r2SCAN+rVV10 run on TiO₂(110) [P4₂/mnm]/Al₄C₃(0001) stack finished: work of separation = 0.87 J/m², shortest distance across = 1.92 Å, interface dipole = 0.92 eV
r2SCAN+rVV10 run on Ta(110) on an Al₂O₃(112̄0) (corundum type) substrate (remark: this method failed a lab check: a work of adhesion's change between two substrates) finished: work of separation = 2.42 J/m², work of adhesion (at most twice the metal's surface energy) = 2.42 J/m², contact angle = 99 degrees
r2SCAN+rVV10 run on Co(0001) on a ζ-Fe2N-structured W₂C(111) substrate (remark: this method failed its lab check) finished: work of separation = 3.99 J/m², work of adhesion (at most twice the metal's surface energy) = 3.99 J/m², contact angle = 56 degrees
r2SCAN+rVV10 run on Cu(001) on Zr-ended CaZrO3(010) (orthorhombic perovskite structure) (remark: this method failed a lab check: a work of adhesion's change between two substrates) finished: work of separation = 1.33 J/m², work of adhesion (at most twice the metal's surface energy) = 1.33 J/m², contact angle = 110 degrees
r2SCAN+rVV10 run on Ga(010) on a C-terminated ζ-Fe2N-structured W₂C(110) substrate finished: work of separation = 2.05 J/m², work of adhesion (at most twice the metal's surface energy) = 2.05 J/m², contact angle = 57 degrees, spacing = 1.87 Å
r2SCAN+rVV10 run on Pm-3m TbHg(110) on Pbcn V2C(110) finished: work of separation = 3.49 J/m², shortest distance across = 2.43 Å, contact potential = 0.33 eV
r2SCAN+rVV10 run on TlCl(110)/CuAlSe₂(110) stack finished: work of separation = 0.55 J/m², shortest distance across = 2.25 Å, interface dipole = -1.47 eV
r2SCAN+rVV10 run on TaN(112̄0) [P6̄m2]/ScAl₃N₄(010) [wurtzite (11-20)] stack (remark: this method failed a lab check: work of separation) finished: work of separation = 2.58 J/m²
r2SCAN+rVV10 run on GeSb₂Te₄(0001)/Rb₂PtS₂(011) stack finished: work of separation = 0.32 J/m², shortest distance across = 3.56 Å, interface dipole = 1.37 eV
r2SCAN+rVV10 run on Sr₂ZnN₂(001)/ZrS₂(0001) stack finished: work of separation = 0.99 J/m², shortest distance across = 2.99 Å, interface dipole = -3.90 eV
r2SCAN+rVV10 run on BeTe(110)/Si₃Ge(112) [diamond structure (110)] stack finished: work of separation = 1.88 J/m², shortest distance across = 2.21 Å, interface dipole = -0.57 eV
r2SCAN+rVV10 run on Al(001) on a VSi-terminated A15-structured V₃Si(001) substrate (remark: this method failed its lab check) finished: work of separation = 3.15 J/m², work of adhesion (at most twice the metal's surface energy) = 2.39 J/m², contact angle = 0 degrees